Simulation summary

At the DFT (r2SCAN) level, the tetragonal F$_{6}$KLa$_{3}$S$_{2}$(111) surface (P4mm) shows a surface energy σ of 0.66 J/m2. According to r2SCANh, triclinic CuMg$_{31}$N$_{32}$NbTi$_{7}$ (P1) has a computed band gap of 1.67 eV. According to DFT (r2SCAN), trigonal Ti-Nb-Mo compound TiNbMo (P3m1) has a modulus of rigidity of 46 GPa and a Young's modulus of 128 GPa. At the hybrid DFT (HSE06) level, orthorhombic BaLaNO$_{5}$Ti$_{2}$ (Pmc2$_{1}$) shows a computed band gap of 2.53 eV. At the DFT (r2SCAN) level, monoclinic Ag$_{2}$CdS$_{4}$Si (P2$_{1}$/c) shows an enthalpy of formation of -0.55 eV atom⁻¹. According to r2SCAN+U, monoclinic Mg$_{2}$FeTa$_{2}$O$_{8}$ (magnesium iron tantalum oxide) (C2/c) has a modulus of rigidity of 65 GPa and a Young's modulus of 171 GPa. At the DFT (r2SCAN) level, tetragonal Mn$_{3}$TiN$_{4}$ (manganese titanium nitride) (I-42m) shows an enthalpy of formation of -0.82 eV atom⁻¹. At the r2SCAN+rVV10 level, the (10-10) facet of hexagonal KTaTe$_{2}$ (potassium tantalum telluride) (P6$_{3}$/mmc) shows a surface energy σ of 0.46 J/m2. According to a search for surface states (r2SCAN), InPO4 (Pmn21) has a computed total in-gap energy width of surface states of 0.52 eV, a computed extent of occupied surface states into the band gap of 0.52 eV and a computed extent of unoccupied surface states into the band gap of 0.00 eV. According to DFT (r2SCAN), tetragonal Pt-Cu-Zn compound Pt$_{7}$Cu$_{2}$Zn$_{11}$ (P4/mmm) has a density ρ of 13.23 g cm⁻³, an energy relative to competing phases of 27 meV per atom, a cohesive energy per atom of 3.67 eV atom⁻¹ and a total density of states (TDOS) at E$_{F}$ of 0.28 per eV per atom. At the r2SCAN+rVV10 level, orthorhombic Ba$_{2}$F$_{4}$KLiO$_{2}$ (Cmc2$_{1}$) shows a density ρ of 4.21 g cm⁻³, an energy relative to competing phases of 165 meV per atom and a cohesive energy per atom of 4.63 eV atom⁻¹. At the DFT (r2SCAN) level, the (0001) surface of Y3Sc2Sn3 (P63/mcm) (remark: on (0001), next to Sc) shows a kinetic barrier to dissociative adsorption of CH$_{4}$ gas with the r2SCAN meta-GGA of 0.65 eV, an activation barrier E$_{a}$ for CH$_{4}$(ads) dissociation calculated with the r2SCAN functional of 0.98 eV and a DFT-r2SCAN transition-state energy for bond cleavage in CH$_{4}$ of 0.65 eV.